InGaZnO4 (R3m) with Al on 25% of the Zn sites (3.1×10²¹ cm⁻³), crystal with Ga and Zn in separate layers, periodic array of neutral dopants, at the undoped r2SCAN lattice, no spin-orbit coupling; r2SCAN meta-GGA (remark: the same calculation in HSE06 missed its lab check); calculated change in the band gap (undoped host with as many electrons in jellium) -0.003 eV; rise of the absorption edge (undoped host with as many electrons in jellium) 1.999 eV; optical effective mass (undoped host with as many electrons in jellium) 0.656 m_e; unscreened plasma energy (undoped host with as many electrons in jellium) 2.54 eV